We ran r2SCAN+rVV10 on RbTlInCl6 (P312) and found that its electron occupation of the 4p subshell per rubidium atom is 6.0, its rubidium 4p band centre (filled states only, valence band top at zero) is -9.88 eV, its electron occupation of the 6s subshell per thallium atom is 1.5, its thallium 6s band centre (filled states only, valence band top at zero) is -4.44 eV, its electron occupation of the 6p subshell per thallium atom is 1.0 and its electron occupation of the 5s subshell per indium atom is 0.8. We ran DFT (r2SCAN) on GaAlTeO6 (P4_2nm) and found that its m* of holes parallel to the (001) plane is 1.3 m_0 and its hole effective mass along [001] is 1.9 m_0. When (N2H5)(BF4) (C2/c) is calculated with r2SCAN+rVV10, the E_form is -1.5 eV atom⁻¹. We ran DFT (r2SCAN) on Zr2TiSi2 (P4/mbm) (remark: metallic, and in good metals electrons carry most of the heat) and found that its electronic contribution to the thermal conductivity at room temperature (Wiedemann–Franz law) is 15 W/mK, its bulk-to-shear modulus ratio is 1.41, its longitudinal elastic wave velocity (vl) is 7.13 km/s, its transverse acoustic velocity is 4.31 km/s, its average sound velocity is 4.76 km/s, its Debye temperature θD is 543 K and its κph,min is 1.3 W/mK. We ran r2SCAN+rVV10 shifted to the HSE06 gap on Al2Te5 (Cmc2_1) and found that its RI (long-wavelength limit) is 3.39, its high-frequency dielectric constant is 11.5, its real part of the complex refractive index at 589 nm is 3.96, its optical birefringence (λ → ∞) is 0.945, its refractive-index anisotropy at 589 nm is 1.842 and its direct absorption onset at α = 1 μm⁻¹ is 1.77 eV. When the 193Ir nuclear gamma resonance (NGR) spectrum of Fe3Ir (P2/m) is calculated with DFT (r2SCAN), the chemical isomer shift of Ir relative to iridium metal is 0.88 mm/s. When ThH2S (Pmmn) is calculated with DFT (r2SCAN), the hole effective mass along [001] is 0.31 m_0, the hole eff. mass (b direction) is 0.91 m_0 and the effective hole mass parallel to a is 2.8 m_0. We ran DFT (r2SCAN) on Mg2ZnSn2 (Ibam) and found that its magnesium electric field gradient (Vzz) is -0.18 ×10²¹ V/m², its magnesium electric field gradient (EFG) asymmetry parameter is 0.36, its modulus of the magnesium nuclear quadrupole coupling e²Qq/h is 0.847 MHz, its Mg NQR frequency ν_NQR (highest line) is 0.248 MHz, its zinc electric field gradient (Vzz) is 0.96 ×10²¹ V/m² and its zinc electric field gradient (EFG) asymmetry parameter is 0.42.